Computed values

r2SCAN + one-dimensional multiphonon theory with HSE06 coupling predicts that substitutional Li on the Ga site adjacent to substitutional O on the N site (LiGa–ON) in wurtzite GaN [P63mc, no. 186] (total magnetization (μB): 1 for q = 0, 0 for q = -1) (remark: from an extrapolated curve; near or past the s-wave limit, so it only shows fast capture; such values missed their lab check badly, and real capture can be far faster) has a hole capture cross section by direct multiphonon emission at room temperature for the defect in charge state -1 of 2.6e-14 cm².
ωB97M-V//ωB97X-D3(BJ) gives the protolysis reaction Sn(CH3)4(g) + CH3C(O)OH(g) → Sn(CH3C(O)O)(CH3)3(g) + CH4(g) an Eckart tunneling coefficient of the highest-lying transition state at 100 °C of 2.9, an Eckart tunneling coefficient of the highest-lying transition state at 200 °C of 1.9, an Eckart tunneling coefficient of the highest-lying transition state at 300 °C of 1.5 and an Eckart tunneling coefficient of the highest-lying transition state at 400 °C of 1.3.